First-principles data

crystal; case; method; result
gaseous (SiMe2OMe)2O⁺; doublet, rearranged, cation of: 1,3-dimethoxytetramethyldisiloxane; ωB97X-D3(BJ); "lowest Hirshfeld (stockholder) charge at any one oxygen centre -0.34 e; maximum Hirshfeld partial charge among the O atoms -0.10 e; Hirshfeld charge q(Si) per atom 0.53 e; lowest Hirshfeld spin population on a single O atom 0.00; highest O Hirshfeld spin population 0.21; unpaired spin population on each silicon from Hirshfeld analysis 0.02"
gaseous O3⁻; doublet, anion of: ozone; ωB97X-D3(BJ); "lowest Hirshfeld (stockholder) charge at any one oxygen centre -0.47 e; maximum Hirshfeld partial charge among the O atoms -0.06 e; lowest Hirshfeld spin population on a single O atom 0.30; highest O Hirshfeld spin population 0.41"
gaseous butyrolactone⁺; doublet, cation of: γ-butyrolactone; ωB97X-D3(BJ); "lowest Hirshfeld (stockholder) charge at any one oxygen centre -0.02 e; maximum Hirshfeld partial charge among the O atoms 0.10 e; Hirshfeld charge on the C atom not bonded to H 0.29 e; min. signed Hirshfeld charge on one CH2 unit 0.15 e; Hirshfeld charge of the most positive CH2 group 0.27 e; lowest Hirshfeld spin population on a single O atom 0.03"